At the GGA-PBEsol level, a (10-10) slab of Fe-Co-Ni-Pd compound Fe₃Co₃NiPd₂ (No. 157) (3.8 Å thick film) shows a computed band gap of 0.00 eV.
According to EAM (force field), the (101) surface of TiMo5 (P4/mmm) (6.0 Å film) has a surface formation energy of 2.30 J m-2.
At the LDA level, a (010) slab of titanium niobium oxide TiNbO₄ (No. 65) (13.4 Å thick film) shows a density of states within about 0.2 eV of the Fermi energy of 0.570 states/eV per atom.
At the HSE06@PBE level, ordered Ga₀.₇₅Al₀.₂₅N (No. 156) shows a computed largest gap near EF of 3.424 eV and a computed ε(lowest unoccupied) − ε(highest occupied) of 3.424 eV. Experiment gives Ga0.75Al0.25N (alloy, amorphous) an optical gap of 4.1 eV (film, from transmission cutoff near 300 nm, UV-visible transmission).